First-principles data

crystal	symmetry	case	theory	average volume per atom [A^3/atom]
ordered BeZn<sub>1.5</sub>Cd<sub>0.5</sub>Se<sub>1.5</sub>S<sub>0.5</sub>Te	P1	-	r²SCAN+SOC	22.9
Pd<sub>2</sub>CuSn<sub>4</sub>	R-3m	-	WC	20.9
NbNi<sub>3</sub>Al<sub>4</sub>	Pm	-	MACE-MPA-0 (machine-learned potential)	13.6
Ni<sub>2</sub>AgGa	I4/mmm	-	HSE03+SOC	13.0
Zr<sub>2</sub>TiNb<sub>6</sub>	Fmmm	-	r²SCAN+D3(BJ)	18.7
PdPtAu<sub>2</sub>Cu<sub>2</sub>In<sub>2</sub>	C222	-	PET-MAD-S 1.6 (machine-learned potential)	16.0
ZrRhNiZn	F-43m	-	MACE-MPA-0 (machine-learned potential)	15.1
TaPt<sub>5</sub>	C2/m	-1.5% biaxial strain in the (001) plane	EAM (force field)	15.5